Calculated properties

fluorinated wurtzite ZnO(10-10) with 11.9 F per nm², surface Zn atom (bonded to 3 F and O, and to Cl of the adsorbate; 1.3 Å below the adsorbate-free surface's top heavy atom) beside reacted AlMe2Cl (split into C2H6Al (on F, O and Zn) and Cl (on Zn)), coverage 0.75 per nm²
functional: r2SCAN ΔSCF on r2SCAN+rVV10 geometries
remark: its lab check passed, but had no case like this; the surface is metastable, as it has a lower form; its calibration, in a metal, may not carry over; other products may be lower
core-level Zn 2p3/2 binding energy (from the vacuum level of the adsorbate-free surface, calibrated to one measured line): 1028.48 eV

bare W(110), surface W atom (bonded to H and 10 W, and to C of the adsorbate; level with the adsorbate-free surface's top heavy atom; one of 2 alike) beside the adsorbed product of the step NMe2* → NMe* + CH3* (earlier: NMe2 is adsorbed alone), coverage 0.88 per nm²
functional: PBEsol ΔSCF on r2SCAN+rVV10 geometries
remark: its lab check passed, but had no case like this; the product may have lower forms
core-level W 4f7/2 binding energy (from the Fermi level, calibrated to one measured line): 31.24 eV
core-level W 4f7/2 binding-energy shift (relative to the substrate's own line): -0.15 eV

non-crystalline In–Ga–Zn oxide with [In]:[Ga]:[Zn] = 2:1:3, O atom (bonded to 1 In and 2 Zn; 3.35 Å from the defect) at an O vacancy (charge 0; the missing O was bonded to 3 In; nearest metals In at 1.9 Å, In at 2.0 Å, In at 2.6 Å, Ga at 2.7 Å and Ga at 3.2 Å)
functional: r2SCAN
remark: not checked against measurements; a learned potential made the glass; with the core hole its sign may differ
initial-state O 1s binding-energy shift (relative to its element's mean in the defect-free film): -0.36 eV
initial-state O 1s binding-energy shift (relative to the same atom without the defect): -0.03 eV

transition-state structure for S diffusing into the Ta(110) slab, 1.6 S atoms/nm², between its most stable site up to 2.15 Å deep and that 2.15 to 4.3 Å deep
functional: rev-vdW-DF2
remark: the saddle leads to a state with a displaced host atom
vibrational frequency of S in the fixed host (lower of two modes across the path): 372 cm⁻¹
vibrational frequency of S in the fixed host (higher of two modes across the path): 541 cm⁻¹

O vacancy near the interface of SiO2 on Si3N4 (model 2), 0.6 Å into the amorphous SiO2 from interface 1, at a site bonded to 2 Si
functional: HSE06
remark: one site in one model; a metastable level; this method missed its lab check
vertical level above valence band of amorphous Si3N4 (charge +2 to +1): 3.72 eV
relaxation energy after the vertical transition (charge +2 to +1): 2.89 eV
mass-weighted displacement ΔQ between the charge states (+2/+1): 3.8 amu^½ Å

rutile tin dioxide, Cd_Sn, charge +1, spin 3/2, about C1 symmetry
functional: r2SCAN on HSE06 geometries
net spin on all the Cd atoms: 0.18 electrons
net spin on all the O atoms: 2.88 electrons
net spin on all the Sn atoms: -0.06 electrons

fully H-covered Si(111) surface (one terminal H per first-layer Si), band of the skeletal bend at Mo bonded to Cl, two O and Si (mixed with the motion of the slab's own bonds; one mode per cell) at the reacting site after the step Si-H* + MoO2Cl2 → Si-MoO2Cl* + HCl, 1.2 nm² cell
functional: PBEsol
remark: not checked against measurements; the product may have lower forms; less sure, as it couples to atoms that were held
infrared intensity (per cell, field normal to the surface): 0.2 km/mol

rhombohedral ZnInGaO4 (indium gallium zinc oxide) (R3m), B_i, ordered model, charge +3, no free-carrier scattering, 1e20 defects/cm³, averaged over directions
functional: PBEsol (partly with r2SCAN force constants) + T-matrix and Boltzmann transport
remark: the same calculation in r2SCAN missed its lab check on dopants that give free carriers; the defect's scattering is probably a little low; the real, disordered material conducts heat much less well
lattice thermal conductivity at 300 K (with only the defect's force-constant change, as if it had no mass): 12.9 W/(m K)

gaseous SnMe(OMe)3, name: trimethoxo(methyl)tin
functional: binary-encounter-Bethe (BEB) theory on G0W0 levels//ωB97X-D3(BJ)
remark: not checked against measurements
total electron-impact ionization cross section at 12 eV: 0.641 Å²
total electron-impact ionization cross section at 15 eV: 2.35 Å²
total electron-impact ionization cross section at 20 eV: 6.95 Å²
total electron-impact ionization cross section at 30 eV: 13.8 Å²
total electron-impact ionization cross section at 50 eV: 19.7 Å²
total electron-impact ionization cross section at 70 eV: 21.2 Å²

one H2O molecule on free-standing graphene with a four-atom hole (one C and its three neighbours)
functional: r2SCAN+rVV10
remark: r2SCAN+rVV10 missed its lab check on the few such cases measured
energy relative to the free gas (at the transition state for passing through): 2.77 eV
adsorption energy (in its physisorption well, negative if bound): -0.202 eV

AlN (aluminum nitride), Ag_Al, net spin 1 μB at charge -1 and 0 μB at charge -2
functional: HSE06
remark: such energies were too low in their lab check
vertical emission energy if radiative (electron capture at charge -1): 2.48 eV
vertical photoionization energy (electron release from charge -2): 3.77 eV
vertical emission energy if radiative (hole capture at charge -2): 1.83 eV
vertical photoionization energy (hole release from charge -1): 3.12 eV

α-cristobalite SiO2(101) surface with 4.9 single silanol groups per nm², those unreacted O-H bonds that were held in place (3 per cell) around the step O-HfBr3* + H2O → O-HfBr2(OH)* + HBr (earlier: HfBr4 binds at O-H and loses Br as HBr), 1.6 nm² cell
functional: finite-field PBEsol
remark: not checked against measurements; each bond is taken as a local mode
summed infrared intensity of their stretches (before the step, field normal to the surface): 171 km/mol

CH2CH2OH adsorbed on Ru(0001) precovered with 1.3 cod per nm², 1.59 nm² cell, cod: 1,5-cyclooctadiene
functional: rev-vdW-DF2
net Bader charge on the adsorbate: -0.33 e
work function change on adsorption: -0.26 eV
highest harmonic wavenumber of the adsorbate: 3436 cm-1

amorphous In-Ga oxide (In:Ga = 1:1), O atom (bonded to 3 In and 1 Ga at 1.92 to 2.49 Å), defect-free, quenched sample 6
functional: HSE06 on r2SCAN geometries
remark: such values missed their lab check; a learned potential made the glass; the sign means little, as η is near 1
quadrupole coupling C_Q of ¹⁷O: 2.80 MHz

non-crystalline In-Zn oxide of metal composition In:Zn = 1:2, In atom (bonded to 6 O at 2.12 to 2.33 Å), defect-free, quenched sample 7
functional: HSE06 on r2SCAN geometries
remark: such values missed their lab check, which had only other elements; a learned potential made the glass
quadrupole coupling C_Q of ¹¹⁵In: -136 MHz

AlAs (aluminum arsenide), V_Al–Si_Al pair, in its lowest form at each charge
functional: DD-r2SCAN
remark: not checked against measurements
lowest principal value of the elastic dipole (positive if it expands the crystal) (charge -2, Fermi level at the valence band top): -7.6 eV
middle principal value of the elastic dipole (positive if it expands the crystal) (charge -2, Fermi level at the valence band top): -7.1 eV
highest principal value of the elastic dipole (positive if it expands the crystal) (charge -2, Fermi level at the valence band top): -6.3 eV